DFT results

PBEsol gives rock-salt ScAs (Fm-3m) a magnetization M of 0.00 Bohr magnetons per atom.